According to RPBE ΔSCF on r2SCAN+rVV10 geometries, a surface Ir atom (bonded to 9 Ir, and to Cl of the adsorbate; level with the adsorbate-free surface's top heavy atom; one of 4 alike) beside reacted WOCl4 (split into Cl3OW (on Ir) and Cl (on Ir)) on bare Ir(111) (coverage 0.98 per nm²) (remark: its lab check passed, but had no case like this; other products may be lower) has a binding energy of the Ir 4f7/2 photoemission line (zero at the Fermi level, calibrated using one measured line) of 60.48 eV and an Ir 4f7/2 core-level shift with respect to the substrate line of -0.33 eV.